We ran DFT-r2SCAN on an O atom (bonded to 3 In; 2.94 Å from the defect) at an O vacancy (charge +2; the missing O was bonded to 2 In, 1 Ga and 1 Zn; nearest metals In at 2.3 Å, In at 2.3 Å, Zn at 2.5 Å, Ga at 2.9 Å and Ga at 3.2 Å) in InGaZnO₄ (amorphous) (remark: such values missed their lab check; a learned potential made the glass) and found that its C_Q(¹⁷O) is 5.27 MHz and its EFG asymmetry parameter η is 0.24.